Simulation summary

LDA predicts that Ti₃ZrSi₃Ge (No. 6) has an E_f of -0.8 eV/atom.
PBEsol gives ordered InP₀.₅As₀.₅ (No. 115) (+0.8% (110) biaxial strain) (remark: without LO-TO splitting) a highest optical phonon frequency at Γ of 294 cm-1.
PBE gives ordered Cs₀.₇₅Rb₀.₂₅ (No. 225) (+2% (111) biaxial strain) a density of states N(E) averaged over approximately EF ± 0.2 eV of 1.091 states/eV per atom and a ⟨vF⟩ of 4.538 10⁵ m/s.
PET-OMAD-S (machine-learned potential) predicts that AgCuO (Cmme) (at 5 GPa) (remark: without LO-TO splitting) has a highest optical phonon frequency at Γ of 664 cm-1.
HSE06@PBE gives PtMgSr₃O₆ (No. 167) (-1.6% axial strain in the [1-100] direction) a computed band gap of 4.6 eV.
PBE gives LaLuAl2O6 (R32) an electron effective mass m* of 1.77 m₀.
r2SCAN gives Al₆WNb (No. 123) (under an applied pressure of 8 GPa) a density of states N(E) averaged over approximately EF ± 0.2 eV of 0.369 states/eV per atom.
PBE predicts that B13C2 (R-3m) (-1.5% biaxial strain in the (10-10) plane) has a volume of 7 Å³ per atom.
PBE+U predicts that Ni₂AgLiF₆ (No. 63) has a unit-cell parameter a of 7.684 Å, a lattice parameter b of 7.695 Å and a cell length c of 7.857 Å.
SevenNet-0 (machine-learned potential) gives Fe₂CaSrO₄ (No. 139) a C44 of 25.85 GPa, a ν (Hill average) of 0.286, a longitudinal wave speed cL in a polycrystal of 5.653 km/s, a polycrystalline shear wave velocity of 3.095 km/s and a θD^el of 429.3 K.
PBEsol gives ordered MoSi₀.₅Ge₁.₅ (No. 6) a computed band gap of 0.0 eV.
optB86b-vdW predicts that SiC₂ (No. 164) ((0001) plane strained biaxially by +1%, remaining dimensions unchanged) has an E(ε) − E(0) of 3.246 meV per atom and a mean biaxial stress (tension positive) of 5.522 GPa.